DFT results

At the r²SCAN level, Mn₄NiSb₄ (#194) shows a largest atomic moment of 3.92 μB, a magnetisation of 0.98 T, a size of the spin polarisation at Fermi level of 10 % and a lead of parallel spins over the best other order of 80 meV per magnetic atom.
At the r2SCAN+rVV10 level, CuMg2ScTe4 (I-4) shows a formation energy of -0.86 eV/atom.
According to r²SCAN, Cu₆PtO₈ (#2) has a shear modulus of 47 GPa and a Young's modulus of 126 GPa.
At the r2SCAN+rVV10 level, Cs3Hf12N16 (P321) (remark: with most of the surface rearranged) shows an elongation of the equilibrium shape of 1, a flatness of the equilibrium shape of 4.85, a share of the equilibrium shape on its main form of face of 64 %, a mean surface energy of the equilibrium shape of 0.67 J/m², a formation energy of a 5 nm particle of -1.613 eV per atom and a sphericity of the equilibrium shape of 0.58.
At the r²SCAN level, Ta₄WC₅ (#87) shows a formation energy of -0.49 eV/atom.
At the r2SCAN+rVV10 level, CuV₁₃Mo₁₄O₇₇ (#1) (remark: the magnetic order is undecided) shows a magnetic moment of 0.04 μB/atom.
According to r²SCAN, NaSr₄O₄F (#87) has a shear modulus of 47 GPa and a Young's modulus of 118 GPa.
According to PBEsol, the (001) surface plane of MgB₂C₂ (#64) (remark: may be polar) has a surface energy of 1.54 J/m2.
At the r²SCAN level, Lu₂ZrWRu₄ (#166) shows a formation energy of -0.42 eV/atom.
At the HSE06 level, Ta₂O₅ (#12) shows a magnetic moment of 0.00 μB/atom.
According to HSE06, Mg₆TiO₈ (#63) has a magnetic moment of 0.00 μB/atom.
According to r²SCAN, Ca6Au2Si9 (Fmmm) has a density of 3.94 g/cm³, an energy above competing phases of 32 meV/atom, a cohesive energy of 4.21 eV/atom and a states at Fermi level of 0.27 per eV per atom.